First-principles data

- monoclinic hafnium oxide (P2<sub>1</sub>/c, monoclinic), Mg–Zr complex (Mg<sub>Hf</sub>–Zr<sub>Hf</sub>), charge -1, spin 1/2, about C1 symmetry, nucleus: O with 3 Hf at 2.03 to 2.16 Å, 2.82 Å from the atom with the most spin: HSE06 (remark: this charge is never the stable one) ¹⁷O A<sub>iso</sub> -6.37 MHz, anisotropic part b of the ¹⁷O hyperfine interaction (A∥ = a<sub>iso</sub> + 2b) -6.45 MHz, eQV_zz/h at the ¹⁷O nucleus -1.04 MHz, electric field gradient asymmetry parameter 0.57, N↑ − N↓ in the atom's Voronoi cell 0.035 electrons, spin-up minus spin-down s occupation in the atom's PAW sphere 0.001 electrons